First-principles data

r2SCAN+U run on orthorhombic CuMg₃O₄ (Cmmm) finished: nearest neighbours (Cu–O) = 1.98 Å, nearest neighbours (Mg–O) = 2.05 Å
r2SCAN+rVV10 run on monoclinic Al₂Br₆OSn (P2₁/c) finished: nearest neighbours (Al–O) = 1.76 Å, nearest neighbours (Al–Br) = 2.27 Å, nearest neighbours (Sn–Br) = 2.76 Å
r2SCAN+rVV10 run on TlIrBr6 (C2/m) finished: nearest neighbours (Ir–Br) = 2.48 Å, nearest neighbours (Tl–Br) = 2.81 Å
r2SCAN+rVV10 run on triclinic Br₂Te (P1) finished: nearest neighbours (Te–Br) = 2.53 Å
r2SCAN+U run on Mo2O3F (Cmcm) finished: nearest neighbours (Mo–O) = 2.00 Å, nearest neighbours (Mo–F) = 2.14 Å
r²SCAN run on hexagonal AgIn₃Zr₅ (P6₃/mcm) finished: nearest neighbours (Zr–In) = 2.95 Å, nearest neighbours (Ag–Ag) = 2.97 Å, nearest neighbours (Zr–Zr) = 2.97 Å
r²SCAN run on orthorhombic Cl₃Gd₂N (Pbcn) finished: nearest neighbours (Gd–N) = 2.27 Å, nearest neighbours (Gd–Cl) = 2.77 Å
r2SCAN+U run on CuMg30NiO32 (P4/mmm) finished: nearest neighbours (Ni–O) = 2.02 Å, nearest neighbours (Cu–O) = 2.07 Å, nearest neighbours (Mg–O) = 2.07 Å
r²SCAN run on half-Heusler DyNiSb finished: nearest neighbours (Dy–Ni) = 2.73 Å, nearest neighbours (Ni–Sb) = 2.73 Å
r²SCAN run on orthorhombic Pt₁₀SrY (Pmmm) finished: nearest neighbours (Pt–Pt) = 2.66 Å, nearest neighbours (Y–Pt) = 3.04 Å, nearest neighbours (Sr–Pt) = 3.14 Å
r2SCAN+rVV10 run on C8H14N2O7 (P-1) finished: nearest neighbours (H–O) = 0.98 Å, nearest neighbours (H–N) = 1.03 Å, nearest neighbours (C–H) = 1.08 Å, nearest neighbours (C–O) = 1.23 Å, nearest neighbours (C–C) = 1.37 Å
r²SCAN run on hexagonal BNb₅Si₃ (P6₃/mcm) finished: nearest neighbours (Nb–B) = 2.30 Å, nearest neighbours (Nb–Nb) = 2.63 Å, nearest neighbours (Nb–Si) = 2.67 Å
r²SCAN run on hexagonal Al₂IrZr₆ (P6̄2m) finished: nearest neighbours (Zr–Ir) = 2.68 Å, nearest neighbours (Zr–Al) = 2.97 Å
r²SCAN run on Zr3RuCu2 (P4/mmm) finished: nearest neighbours (Zr–Cu) = 2.79 Å, nearest neighbours (Zr–Ru) = 2.82 Å
r2SCAN+U run on monoclinic Cl₆CrCuNa (C2) finished: nearest neighbours (Cr–Cl) = 2.31 Å, nearest neighbours (Cu–Cl) = 2.33 Å, nearest neighbours (Na–Cl) = 2.76 Å
r2SCAN+rVV10 run on orthorhombic CsCuCmS₃ (Cmcm) finished: nearest neighbours (Cu–S) = 2.29 Å, nearest neighbours (Cm–S) = 2.72 Å, nearest neighbours (Cs–S) = 3.51 Å